Calculated properties

Within LAK on r2SCAN geometries, an In atom (bonded to 5 O; to 6 O without the defect; 2.63 Å from the defect) at an O vacancy (charge 0; the missing O was bonded to 2 In and 2 Zn; nearest metals Zn at 1.4 Å, Zn at 1.5 Å, In at 2.4 Å, In at 2.6 Å and Zn at 3.6 Å) in amorphous multicomponent oxide with In, Ga and Zn cations in a mole ratio of 3:1:1 (remark: such values missed their lab check, which had only other elements; a learned potential made the glass) is found to have a quadrupole coupling C_Q of ¹¹⁵In of 171 MHz. An In atom (bonded to 6 O; to 5 O without the defect; 3.61 Å from the defect) at interstitial H (charge +1; as a hydroxyl; nearest metals In at 2.6 Å, In at 2.7 Å, In at 2.8 Å, In at 2.9 Å and In at 2.9 Å) in In2O3 in the amorphous state was studied in r2SCAN (remark: such values missed their lab check, which had only other elements; a learned potential made the glass), where its quadrupole coupling C_Q of ¹¹⁵In equals 267 MHz and its field-gradient asymmetry η equals 0.60. An In atom (bonded to 5 O at 2.02 to 2.22 Å) in amorphous In-Zn oxide (In:Zn = 5:1) (defect-free, quenched sample 7) was studied in HSE06 on r2SCAN geometries (remark: such values missed their lab check, which had only other elements; a learned potential made the glass), where its quadrupole coupling C_Q of ¹¹⁵In equals 263 MHz. Within HSE06 on r2SCAN geometries, an In atom (bonded to 5 O at 2.04 to 2.18 Å) in amorphous In-Ga oxide (In:Ga = 2:1) (defect-free, quenched sample 7) (remark: such values missed their lab check, which had only other elements; a learned potential made the glass; the sign means little, as η is near 1) is found to have a quadrupole coupling C_Q of ¹¹⁵In of 181 MHz.